Simulation summary

Crystal & Space group & Case & Theory & Remark & Result \\
\hline
InBi(001) on an YN(100) substrate & - & - & r2SCAN+rVV10 & - & minimum distance across the interface d_min 2.82 Å; interfacial dipole shift 1.29 eV \\
Pt3Ge(101) on a HoMg(111) substrate & - & - & r2SCAN+rVV10 & - & work of interfacial separation 4.75 J m-2; minimum distance across the interface d_min 2.58 Å; work function difference (film minus the substrate) 2.55 eV \\
monolayer ZrSe2 stacked on monolayer WSSe & - & - & r2SCAN+rVV10 with HSE06 band edges & - & conduction band offset (top layer relative to the bottom layer) -1.54 eV \\
BiNb on amorphous ZrO2 & - & - & r2SCAN with HSE06 band edges & a learned potential made the glass; doubtful & E_F − E_v at the interface 3.55 eV \\
R-3c Ga2O3(01-12) on P-3m1 Rb2PtC2(10-10) & - & - & r2SCAN+rVV10 with HSE06 band edges & - & valence band offset (film relative to the substrate) -4.69 eV; conduction band offset (film relative to the substrate) -1.54 eV \\
Cu3GeTe4 & I-42m & (111) surface & r2SCAN+rVV10 & - & surface energy σ 0.60 J m-2 \\
Fm-3m GeTe(100) on Fm-3m MgO(100) & - & - & r2SCAN+rVV10 & - & work of interfacial separation 0.420 J m-2; minimum distance across the interface d_min 3.22 Å; interfacial dipole shift -0.173 eV \\
Pm-3m ScRh3(110) on Pnma Nd2S3(101), fit 2 & - & - & r2SCAN+rVV10 & this method failed a lab check: work of separation & work of interfacial separation 2.15 J m-2 \\
Zr2Ni(101) contact on As2O5(101) & - & - & r2SCAN+rVV10 with HSE06 band edges & this method failed a lab check: a barrier's change between two metals on one substrate & E_c − E_F at the interface 0.227 eV; E_F − E_v at the interface 3.56 eV \\
Cu6Sn5(001) on a SiC(110) (F-43m) substrate & - & - & r2SCAN+rVV10 & this method failed a lab check: work of separation & work of interfacial separation 2.30 J m-2 \\
CuAl2(101) on a V3Sb(100) substrate & - & - & r2SCAN+rVV10 & - & work of interfacial separation 3.52 J m-2; minimum distance across the interface d_min 2.54 Å; work function difference (film minus the substrate) 1.09 eV \\
ZnS/ZnSSe (75% Se) heterojunction, coherently strained to (001)-oriented Zn0.9375Cd0.0625S & - & - & HSE06 + SOC & - & conduction band offset (second layer relative to the first layer) -0.155 eV; valence band offset (first layer relative to the second layer) -0.679 eV; calculated E_g(first layer) 3.34 eV; calculated E_g(second layer) 2.51 eV \\
Ir2Si(010) contact on ferroelectric orthorhombic ZrO2(110) & - & - & r2SCAN+rVV10 with HSE06 band edges & this method failed a lab check: a barrier's change between two metals on one substrate & E_c − E_F at the interface 1.93 eV; E_F − E_v at the interface 3.57 eV \\
Im-3m V(110) on Pm-3m BaZrO3(110), fit 2 & - & - & r2SCAN+rVV10 & - & minimum distance across the interface d_min 1.93 Å; interfacial dipole shift 2.24 eV \\
Pm-3m NdHg(100) on I-42d CdSiAs2(101) & - & - & r2SCAN+rVV10 with HSE06 band edges & this method failed a lab check: a barrier's change between two metals on one substrate; 4f levels left out & E_c − E_F at the interface 0.361 eV; E_F − E_v at the interface 1.09 eV \\
YAg(110) on a ScAlO3(001) substrate & - & - & r2SCAN+rVV10 & - & minimum distance across the interface d_min 2.23 Å; interfacial dipole shift 0.117 eV \\